Calculated properties

Zn₂Ti₃Hf₅ (Amm2) by DFT (LDA) → computed E_gap 0.00 eV
Co₉WTa₂ (P4/mmm), neutral tungsten vacancy defect, 48-atom host supercell by DFT (r2SCAN) → N(E) within ~0.4 eV of E_F 0.936 states/eV per atom
GaIn₃As₄ (Amm2), germanium-on-arsenic substitution (site 4 of 5), 1 out of 16 by DFT (r2SCAN) → substitution energy 1.44 eV
Al₄Co₂CuRu (I4/mmm), neutral copper-on-ruthenium antisite, 32-atom host supercell by PBEsol+DMFT → long-time d-shell moment in the paramagnet (maximum over sites) 0.154 Bohr magnetons, largest instantaneous d-electron local moment 1.364 Bohr magnetons
(101̄0)-oriented Al₃Au₂RhHf₃ surface (P6̄2m), film 11.5 angstroms in thickness by DFT-PBEsol → N(E) within ~0.2 eV of E_F 0.544 states/eV per atom
MgBi2O6 (P42/mnm) by B1WC → computed widest band gap in the vicinity of the Fermi level 1.815 eV, computed gap between the highest occupied and lowest unoccupied levels 0.865 eV [observed: optical gap = 1.8 eV (diffuse reflectance)]
γ-MoCuO₄ (P1̄), chromium-on-copper substitution (site 2 of 3), 1 out of 6 by SOGGA11-X (remark: doubtful) → computed widest band gap in the vicinity of the Fermi level 2.105 eV, computed gap between the highest occupied and lowest unoccupied levels 2.105 eV, total spin magnetic moment of the cell 5 Bohr magnetons, maximum atom-resolved spin moment 2.844 Bohr magnetons
GaAlO₃ (P6₁) by DFT (r2SCAN) → onset of the high-absorption region (α ≥ 10/μm) 5.327 eV, optical reflectivity at a wavelength of 589 nm 6.607 %, 589 nm refractive index 1.692, absorption index k at 589 nm 0.000, 193 nm refractive index 1.890, absorption index k at 193 nm 0.366
LaSe2 (C2/m), As substituting for Se (next to 4 La and 1 Se), 1 in 16 by r²SCAN+D3(BJ)-ATM → total spin magnetic moment of the cell 1 Bohr magnetons, maximum atom-resolved spin moment 0.300 Bohr magnetons
AuIrHf₄Si₄ (P4/m) by DFT-PBEsol → formation energy per atom -0.87 eV atom⁻¹
AuRbCsP (Amm2), neutral gold-on-cesium antisite, 32 atoms per supercell, pure elements as reference by hybrid DFT (HSE06) (remark: doubtful: it includes the strain energy of another functional's geometry) → ΔE_f 0.31 eV
AlB2 (P6/mmm), (10-11) surface, 10.2 Å film by DFT (LDA) → electron work function 4.50 eV
GaNi₃Ca₂Si₄ (C222) by DFT-PBEsol (remark: doubtful: it relaxed to a cell whose proportions differ from the given one's by over 8%) → N(E) within ~0.4 eV of E_F 0.399 states/eV per atom
Cr₄TiHf (F4̄3m), neutral hafnium-on-titanium antisite, 24 atoms per supercell, pure elements as reference by hybrid DFT (HSE06) (remark: doubtful: it includes the strain energy of another functional's geometry) → ΔE_f 0.15 eV
(110)-oriented TiHfSe₄ surface (Imma), film 5.2 angstroms in thickness by hybrid DFT (HSE06) → computed lowest direct band-gap energy E_dir 1.825 eV
Cd2SSe (Pmm2), neutral Cd vacancy (site 6 of 6), 32-atom cell, from the pure elements by DFT-PBEsol → ΔE_f 3.27 eV
(112̄0)-oriented Cd₂PbSTe₂ surface (P3m1), film 9.3 angstroms in thickness by hybrid DFT (HSE06) → average nearest-neighbor distance 2.691 Å, height difference between the highest and lowest nuclei in the film 7.420 Å, minimum atomic pair distance r_min 2.505 Å
CaF₂ (P6̄2m), neutral fluorine vacancy defect (4-fold site), Ca-rich case, periodic cell with 54 atoms by SevenNet-l3i5 (machine-learned potential) → ΔE_f 0.04 eV
(101)-oriented AgRaPoF surface (P4/nmm), film 8.4 angstroms in thickness by hybrid DFT (HSE06) → computed lowest direct band-gap energy E_dir 0.968 eV
SnTi₂Mg (P4/mmm) by DFT (LDA) → N(E) within ~0.4 eV of E_F 1.050 states/eV per atom
Lu2ZnO4 (C2/m), neutral O vacancy (site 3 of 4), 28-atom cell by hybrid DFT (HSE06) → computed widest band gap in the vicinity of the Fermi level 3.162 eV, computed gap between the highest occupied and lowest unoccupied levels 3.162 eV
alpha-SrSiO₃, cobalt-on-silicon substitution (site 2 of 2), 1 out of 6 by DFT (r2SCAN) → total spin magnetic moment of the cell 5 Bohr magnetons, maximum atom-resolved spin moment 2.991 Bohr magnetons
(101̄0)-oriented SnTiZr surface (P6̄2m), film 6.4 angstroms in thickness by DFT (r2SCAN) → average nearest-neighbor distance 2.835 Å, height difference between the highest and lowest nuclei in the film 4.827 Å, minimum atomic pair distance r_min 2.738 Å
FeSb2 (Pnnm), (010) surface, 16.1 Å film by DFT-PBEsol (remark: doubtful) → magnetization M 0.14 μB/atom